ZnNiB [#31] | WC | volume: 11 Å³/atom
ScInN2 [Pmm2] | PBEsol | formation energy: -0.9 eV/atom